r2SCAN molecular dynamics predicts that the recoil ejection of Si(NH2) from the surface of Si(100)-(2×1), with one NH2 and one H on each dimer, and every NH2 on the same side of the row (Si(NH₂) group with 3 Si–Si bonds to the solid and its Si at 2.25 Å below the outermost atom, launched as a whole with 8.5 eV along the outward normal, 1.18 nm² surface cell, T = 0 K, single trajectory) has a net rise of the Si(NH₂) over the first 8.71 fs of 0.520 angstrom, a net rise of the Si(NH₂) over the first 17.71 fs of 1.00 angstrom, a net rise of the Si(NH₂) over the first 29.71 fs of 1.52 angstrom, a net rise of the Si(NH₂) over the first 44.71 fs of 2.03 angstrom, a net rise of the Si(NH₂) over the first 62.31 fs of 2.54 angstrom and a net rise of the Si(NH₂) over the first 82.21 fs of 3.03 angstrom.